Computed values

With WC, we obtain for RhAgCu2 (Pmm2) a mean atomic volume of 13.4 Å³ per atom.

With DFT-PBEsol, we obtain for delafossite AgInO2 (R-3m) (-1% biaxial strain in the (11-20) plane) (remark: doubtful: the gap is so narrow that the bands may be inverted) a harmonic average of the effective mass of holes over crystal directions of 0.872 m_e.

Calculations on Ni2Rh5 (I4/mmm) (pressurized to 4 GPa) with PET-OMat-S (machine-learned potential) yield a mean atomic volume of 13.0 Å³ per atom.

With HSE06+D3(BJ), we obtain for Ta2PtS2Se4 (P3m1) a density of states within about 0.2 eV of the Fermi energy of 0.440 states/eV per atom.

Calculations on PtCo6Rh (P-6m2) with DFT (r2SCAN) yield a mean atomic volume of 11.8 Å³ per atom.

With HSE12s, we obtain for a 2D sheet of Ge2SeTe (uniaxially strained by +3% along a shortest lattice vector, transverse dimensions unchanged) (remark: doubtful) an electron affinity χ of 3.65 eV.

With DFT-PBEsol, we obtain for Fr2HfH6 (P-3m1) (remark: doubtful) a conduction-band effective mass of 0.88 m_e.

With DFT-PBEsol, we obtain for Rh3TiCa2 (R-3m) a density of states within about 0.2 eV of the Fermi energy of 0.808 states/eV per atom.

Calculations on Ag2AlInO4 (P2/m) with DFT (r2SCAN) yield a formation enthalpy of -1.66 eV per atom.

With hybrid DFT (HSE06), we obtain for PdNb2 (Fmmm) a calculated band gap of 0.00 eV.

Calculations on Cu2Al3 (P-3m1) (-0.8% biaxial strain in the (10-10) plane) with DFT-PBEsol yield a density of states within about 0.2 eV of the Fermi energy of 0.257 states/eV per atom, a ΔE vs. the undeformed cell of 1.127 meV atom⁻¹ and a direction-averaged in-plane stress σip (positive for tension) of -1.583 GPa.

With DFT (r2SCAN), we obtain for CaSrSe4 (P4/mmm) a density of states within about 0.4 eV of the Fermi energy of 0.351 states/eV per atom.